Within a mean-field microkinetic model on rev-vdW-DF2 (worse than guessing on published processes), thermal ALD of NiAl on Al-terminated NiAl(100) using NiCl2(TMEDA) followed by Al(C2H5)3 (doses: 10 Pa for 2 s then 100 Pa for 10 s, with 5 s purges, tmeda: tetramethylethylenediamine) (remark: this model missed its lab check; growth from the precursor alone may be false; the precursor already loosens a ligand as it lands; the model has no sink for the precursor's carbon, so any that stays limits growth; growth, with solid C favoured; the co-reactant alone keeps depositing its own metal; not yet steady) is found to have a net growth per cycle (GPC) of Al at 100 °C of 4.8 atoms/nm² and a net growth per cycle (GPC) of Ni at 100 °C of 4.8 atoms/nm².